First-principles data

* SrSn5Se6 in C2/m: r2SCAN+rVV10 Sn–Se nearest-neighbor distance 2.99 angstrom, Sr–Se nearest-neighbor distance 3.06 angstrom